| Formula | Method | Nearest surface Mo distance from adsorbate C [Å] | Nearest surface Mo distance from adsorbate O [Å] | d(C–O) in the adsorbate [Å] |
|---|---|---|---|---|
| CO_ads on molybdenum (110) | rev-vdW-DF2 | 2.00 | 2.31 | 1.24 |